Calculated properties

α-cristobalite SiO$_2$(101) surface with 4.9 single silanol groups per nm², N atom (in C16H42N4Zr; bonded to H, 2 C and Zr; donating an H bond to O) of reacted Zr(NEt2)4 (turned into C16H42N4Zr (with H2 from the slab, on O)), coverage 0.61 per nm² | PBEsol ΔSCF on r2SCAN+rVV10 geometries (remark: its lab check passed, but had no case like this; other products may be lower) | E$_B$(N 1s) (adsorbate-free surface E$_{vac}$ = 0, calibrated to one experimental line) 405.12 eV
β-Si3N4(0001) with 6.0 NH2 and 6.0 NH per nm², surface N atom (bonded to 2 Si, and to Hf of the adsorbate; 1.4 Å below the adsorbate-free surface's top heavy atom) beside the adsorbed product of the step N-H* + HfCl4 → N-HfCl3* + HCl, coverage 0.67 per nm² | PBEsol ΔSCF on r2SCAN+rVV10 geometries (remark: its lab check passed, but had no case like this; the product may have lower forms) | E$_B$(N 1s) (adsorbate-free surface E$_{vac}$ = 0, calibrated to one experimental line) 400.08 eV | XPS chemical shift of N 1s from the substrate component -0.47 eV
Ru(0001) surface with a 1/4 ML p(2×2) oxygen adlayer in hcp hollow sites, N atom (bonded to H and 2 Si) of intact adsorbed SiMe3(NHSiMe3), coverage 0.99 per nm² | r2SCAN ΔSCF on r2SCAN+rVV10 geometries (remark: its lab check passed, but had no case like this) | nitrogen 1s electron binding energy below the Fermi level after calibration against a single experimental peak 397.51 eV
am-HfO$_2$ with a surface OH concentration of 6.7 per nm², N atom (bonded to 2 N, and to Hf of the surface) of intact adsorbed benzotriazole, coverage 0.84 per nm² | r2SCAN ΔSCF on r2SCAN+rVV10 geometries (remark: its lab check passed, but had no case like this; one small patch, and a learned potential made the glass; less sure, as electrons probably drifted into a level that the hole pulls down) | E$_B$(N 1s) (adsorbate-free surface E$_{vac}$ = 0, calibrated to one experimental line) 405.56 eV
am-InGaZnO$_4$ with a surface OH concentration of 6.9 per nm², N atom (bonded to 2 C and Zr, and to Ga of the surface) of intact adsorbed Zr(NMe2)4, coverage 0.86 per nm² | HSE06 ΔSCF on r2SCAN+rVV10 geometries (remark: its lab check passed, but had no case like this; one small patch, and a learned potential made the glass; the surface is metastable, as it has a lower form; at best metastable, as a reacted form is lower) | E$_B$(N 1s) (adsorbate-free surface E$_{vac}$ = 0, calibrated to one experimental line) 403.49 eV
AlN(10-10), with one NH2 on each top Al and one H on each top N, N atom (in C9H24HfN3; bonded to 2 C and Hf; one of 3 alike) of the adsorbed product of the step N-H* + Hf(NEtMe)4 → N-Hf(NEtMe)3* + HNEtMe, coverage 1.08 per nm² | PBEsol ΔSCF on r2SCAN+rVV10 geometries (remark: its lab check passed, but had no case like this; the product may have lower forms) | E$_B$(N 1s) (adsorbate-free surface E$_{vac}$ = 0, calibrated to one experimental line) 401.35 eV | XPS chemical shift of N 1s from the substrate component 0.41 eV
gaseous bis(tert-butylimido)bis(dimethylamido)tungsten (W(NtBu)2(NMe2)2), N atom (bonded to C and W; one of 2 alike), isolated molecule | PBEsol ΔSCF on r2SCAN+rVV10 geometries (remark: its lab check passed, but lacked some of these elements) | vacuum-referenced N 1s core-level binding energy calibrated against one experimental peak 402.28 eV | N 1s BE shift from N with 3 bonded H neighbors in NH$_3$ vapor -3.24 eV
bare, unpassivated ($\bar{1}$11) surface of the monoclinic polymorph of ZrO$_2$, N atom (in C9H24HfN3; bonded to 2 C and Hf) of the adsorbed product of the step Hf(NEtMe)4 → Hf(NEtMe)3* + NEtMe*, coverage 0.75 per nm² | HSE06 ΔSCF on r2SCAN+rVV10 geometries (remark: its lab check passed, but had no case like this; the product may have lower forms) | E$_B$(N 1s) (adsorbate-free surface E$_{vac}$ = 0, calibrated to one experimental line) 402.86 eV
bare (100)-oriented silicon surface with asymmetric dimers in a primitive (2×2) pattern, N atom (bonded to 2 C and Si, and to Si of the surface) of intact adsorbed SiH3(NMe2), coverage 0.85 per nm² | r2SCAN ΔSCF on r2SCAN+rVV10 geometries (remark: its lab check passed, but had no case like this; at best metastable, as a reacted form is lower) | E$_B$(N 1s) (adsorbate-free surface E$_{vac}$ = 0, calibrated to one experimental line) 405.13 eV